First-principles data

At the ωB97X-D3(BJ) level, Cu(Me-amd) + NH<sub>2</sub> → Cu(CH<sub>3</sub>NC(CH<sub>3</sub>)NCH<sub>2</sub>) + NH<sub>3</sub> in the gas phase (Me-amd: N,N'-dimethylacetamidinate) shows a change in entropy from reactants to products at 298 K and 1 bar of -12.0 J/(mol K) and a zero-point vibrational energy contribution to the heat of reaction of 8.3 kJ mol⁻¹.
According to ωB97X-D3(BJ), the reaction of MoOF<sub>4</sub> with H<sub>2</sub>O<sub>2</sub> to form MoO(OOH)F<sub>3</sub> and HF in the gas phase has a change in entropy from reactants to products at 298 K and 1 bar of -13.3 J/(mol K) and a zero-point vibrational energy contribution to the heat of reaction of -5.1 kJ mol⁻¹.
According to ωB97X-D3(BJ), the reaction of HfH<sub>2</sub>I<sub>2</sub> with H<sub>2</sub> to form HfH<sub>3</sub>I and HI in the gas phase has a change in entropy from reactants to products at 298 K and 1 bar of 23.9 J/(mol K) and a zero-point vibrational energy contribution to the heat of reaction of 0.5 kJ mol⁻¹.
According to ωB97X-D3(BJ), Al(N(CH<sub>3</sub>)<sub>2</sub>)3(g) + HBr(g) → Al(N(CH<sub>3</sub>)<sub>2</sub>)2Br(g) + HN(CH<sub>3</sub>)<sub>2</sub>(g) has a change in entropy from reactants to products at 298 K and 1 bar of 38.3 J/(mol K) and a zero-point vibrational energy contribution to the heat of reaction of 14.5 kJ mol⁻¹.
At the ωB97X-D3(BJ) level, the exchange reaction WH(O)2Cl(g) + SiH4(g) → WH2(O)2(g) + SiH3Cl(g) shows a change in entropy from reactants to products at 298 K and 1 bar of 6.9 J/(mol K) and a zero-point vibrational energy contribution to the heat of reaction of 1.6 kJ mol⁻¹.
At the ωB97X-D3(BJ) level, the formation of RuH(PF<sub>3</sub>)<sub>4</sub> and H<sub>2</sub> from RuH<sub>2</sub>(PF<sub>3</sub>)<sub>4</sub> and a free H atom via gas-phase abstraction shows a change in entropy from reactants to products at 298 K and 1 bar of 20.5 J/(mol K) and a zero-point vibrational energy contribution to the heat of reaction of 4.0 kJ mol⁻¹.
According to ωB97X-D3(BJ), the gas-phase oxidative-addition pathway from RhCl(CO)<sub>2</sub> + SiHCl<sub>3</sub> to RhH(SiCl<sub>3</sub>)Cl(CO)<sub>2</sub> has a change in entropy from reactants to products at 298 K and 1 bar of -174.7 J/(mol K) and a zero-point vibrational energy contribution to the heat of reaction of 1.6 kJ mol⁻¹.
According to ωB97X-D3(BJ), the gas-phase ligand-exchange reaction PtF<sub>6</sub> + In(CH<sub>3</sub>)<sub>3</sub> → Pt(CH<sub>3</sub>)F<sub>5</sub> + In(CH<sub>3</sub>)<sub>2</sub>F (remark: a species has a lower, rearranged form; a species is a high-lying triplet, not what would really form) has a change in entropy from reactants to products at 298 K and 1 bar of 31.8 J/(mol K) and a zero-point vibrational energy contribution to the heat of reaction of 1.6 kJ mol⁻¹.